Calculated properties

Task: estimate the rev-vdW-DF2 result for the band of the rock of CH2 bonded to C and N (mixed with the rock of CH3 bonded to C; rock of CH3 bonded to N; the higher in wavenumber of 2 such; 2 modes per cell) at the reacting site before the step O-H* + O-Hf(NEtMe)3* → (O)2Hf(NEtMe)2* + HNEtMe (earlier: Hf(NEtMe)4 binds at O-H and loses NEtMe as HNEtMe) on amorphous SiO2 with 4.1 OH per nm² (1.5 nm² cell) (remark: such values missed their lab check in r2SCAN+rVV10; one small patch, and a learned potential made the glass).
Answer: intensity-weighted band centre (harmonic) 1130 1/cm

Q: What does DFT (PBEsol) give for the band of the symmetric C-H stretch of CH2 bonded to two C (mixed with the symmetric C-H stretch of CH2 bonded to C and Si; one mode per cell) at the reacting site after the step Si-H* + Si(nPr)Cl3 → Si-Si(nPr)Cl2* + HCl on H–Si(100)(2×1) with one Si–H bond per dimer atom (1.2 nm² cell) (remark: the product may have lower forms)?
A: The wave number (harmonic) is 2916 1/cm.